Calculated properties

Compound; System; Theory; Remark; Result
B_Al in RuAl(110) (Al/Ru-terminated, site depth 2.1 Å); -; RPBE on rescaled rev-vdW-DF2 geometries; the same calculation in rev-vdW-DF2 missed its lab check on pure metals; "formation energy of substitutional B at the Al site relative to BH3(g) − 3/2 H2(g) and Al(s) 1.03 eV; E_seg (vs. equivalent site 4.2 Å deep, negative when this site is preferred) -0.17 eV"
I substituting for one Rh atom at a depth of 2.2 Å in Rh(111); -; rev-vdW-DF2; this method missed its lab check on pure metals; "substitution energy of I for Rh (I referenced to gas-phase HI minus ½ H2, Rh to solid Rh) 2.09 eV; E_seg (vs. equivalent site 4.3 Å deep, negative when this site is preferred) -0.15 eV"
P substituting for one W atom at a depth of 2.2 Å in W(110); -; rev-vdW-DF2; this method missed its lab check on pure metals; "formation energy of substitutional P at the W site relative to PH3(g) − 3/2 H2(g) and W(s) 1.10 eV; E_seg (vs. equivalent site 4.4 Å deep, negative when this site is preferred) 0.19 eV"
substitutional N at the Ti site 1.3 Å below the Al-terminated Al3Ti(110) surface; N displaced from the lattice site after relaxation; r²SCAN+rVV10 on rescaled rev-vdW-DF2 geometries; "the same calculation in rev-vdW-DF2 missed its lab check on pure metals; metastable, as a structure with a displaced host atom lies lower"; "formation energy of substitutional N at the Ti site relative to NH3(g) − 3/2 H2(g) and Ti(s) 2.58 eV; E_seg (vs. equivalent site 4.0 Å deep, negative when this site is preferred) 0.11 eV"
Al/Co-terminated (110) face of CoAl with one titanium atom substituted at a top-layer aluminum site; -; rev-vdW-DF2; this method missed its lab check on pure metals; "Ti_Al defect formation energy with chemical potentials from solid Ti and solid Al 0.05 eV; E_seg (vs. equivalent site 4.1 Å deep, negative when this site is preferred) 0.12 eV"
Si-terminated hexagonal MoSi2(10-11) with one Mo atom 1.7 Å below the surface replaced by Ga; Ga displaced from the lattice site after relaxation; BEEF-vdW on rescaled rev-vdW-DF2 geometries; the same calculation in rev-vdW-DF2 missed its lab check on pure metals; "formation energy of substitutional Ga at the Mo site relative to GaH3(g) − 3/2 H2(g) and Mo(s) 0.36 eV; E_seg (vs. equivalent site 4.6 Å deep, negative when this site is preferred) -2.27 eV"
Ta in place of one Mo atom 2.1 Å below the Mo(110) surface; -; RPBE on rescaled rev-vdW-DF2 geometries; the same calculation in rev-vdW-DF2 missed its lab check on pure metals; "Ta_Mo defect formation energy with chemical potentials from solid Ta and solid Mo -0.50 eV; E_seg (vs. equivalent site 4.4 Å deep, negative when this site is preferred) 0.03 eV"
one oxygen atom incorporated on the iridium sublattice of IrAl at 0.3 Å below the Al/Ir-terminated (110) face; O displaced from the lattice site after relaxation; RPBE on rescaled rev-vdW-DF2 geometries; "the same calculation in rev-vdW-DF2 missed its lab check on pure metals; metastable, as the impurity lies lower away from the site"; "formation energy of substitutional O on the Ir site relative to H2O(g) − H2(g) and Ir(s) 1.60 eV; E_seg (vs. equivalent site 4.4 Å deep, negative when this site is preferred) -1.18 eV"